First-principles data

1. Pd8Fe2Cr [C2/m], (001)-oriented surface, film thickness 11.6 Å: rMS-RPBEl (remark: not the ground state) density of states within about 0.2 eV of the Fermi level 0.845 states/eV per atom, spin polarisation near the Fermi level -6.00 %, largest spin moment on one atom 3.482 μB
2. Mo2NbS5Se [Cm], sheet, 1-layer slab: rev-vdW-DF2 density of states within about 0.2 eV of the Fermi level 0.387 states/eV per atom
3. SnCuAg2Se4 [I-42m]: BEEF-vdW density of states within about 0.2 eV of the Fermi level 0.566 states/eV per atom
4. Ru2LaGeSi [I4mm], (100)-oriented surface, film thickness 4.2 Å: r2SCAN+SOC density of states within about 0.2 eV of the Fermi level 0.780 states/eV per atom
5. NbV4Mn5 [P4/mmm], (110) surface, 4.1 Å film: GGA-PBEsol (remark: doubtful) density of states within about 0.2 eV of the Fermi level 1.193 states/eV per atom, spin polarisation near the Fermi level -27.44 %, largest spin moment on one atom 1.364 μB
6. Fe2CoB2 [P4/mbm], (101) surface, 6.3 Å film: HSE density of states within about 0.2 eV of the Fermi level 0.235 states/eV per atom, spin polarisation near the Fermi level 9.21 %, largest spin moment on one atom 2.984 μB
7. Ca3Pt4Ga2 [C2/m]: TM (remark: doubtful) density of states within about 0.2 eV of the Fermi level 0.475 states/eV per atom
8. Cu4Au5 [I4/mmm], (001)-oriented surface, film thickness 5.5 Å: r²SCAN (remark: doubtful) density of states within about 0.2 eV of the Fermi level 0.292 states/eV per atom
9. Ba5Ga2Bi5 [C2/m], (110) surface, 9.0 Å film: LDA density of states within about 0.2 eV of the Fermi level 0.374 states/eV per atom
10. GaNiMgSr [R3m]: HSE12s density of states within about 0.2 eV of the Fermi level 0.477 states/eV per atom, mean Fermi velocity 6.487 10⁵ m/s
11. NbPdZn2, (110) film, about 8 Å thick (on the ordered crystal's own axes), with Ta for the outermost Nb: HSE density of states within about 0.2 eV of the Fermi level 0.508 states/eV per atom
12. In4Ag [I4/mmm]: r2SCAN+D4 (remark: doubtful) density of states within about 0.2 eV of the Fermi level 0.359 states/eV per atom
13. YScGa, (100) film, about 8 Å thick (on the ordered crystal's own axes): GGA-PBEsol density of states within about 0.2 eV of the Fermi level 1.053 states/eV per atom
14. In2Ni6N [Fm-3m]: HSE density of states within about 0.2 eV of the Fermi level 0.242 states/eV per atom
15. Pd3CuIn2 [P4/mmm]: r2SCAN+SOC density of states within about 0.2 eV of the Fermi level 0.367 states/eV per atom
16. Ca2Ni2Zn [Immm]: LDA density of states within about 0.2 eV of the Fermi level 0.528 states/eV per atom
17. In2PtBa [Cmcm], (110)-oriented surface, film thickness 8.4 Å: HSE density of states within about 0.2 eV of the Fermi level 0.393 states/eV per atom
18. Sc3As2S [P-3m1]: HSE density of states within about 0.2 eV of the Fermi level 0.245 states/eV per atom
19. SnCu3 [P63/mmc], (10-10)-oriented surface, film thickness 4.8 Å: HSE (remark: doubtful) density of states within about 0.2 eV of the Fermi level 0.298 states/eV per atom
20. Ga2Zn2Sc [I4/mmm], (100)-oriented surface, film thickness 7.8 Å: WC (remark: doubtful) density of states within about 0.2 eV of the Fermi level 0.663 states/eV per atom
21. ZrYGe [P4/nmm]: r2SCAN+SOC density of states within about 0.2 eV of the Fermi level 0.679 states/eV per atom
22. NbTa2TiC4 [I-4m2], (100)-oriented surface, film thickness 11.0 Å: r2SCAN+SOC density of states within about 0.2 eV of the Fermi level 0.403 states/eV per atom
23. CaScPt2Al [I-4m2], (100) surface, 6.2 Å film: r²SCAN density of states within about 0.2 eV of the Fermi level 0.507 states/eV per atom
24. Rh6Al2B [Fm-3m], (111) surface, 13.5 Å film: optB88-vdW density of states within about 0.2 eV of the Fermi level 0.742 states/eV per atom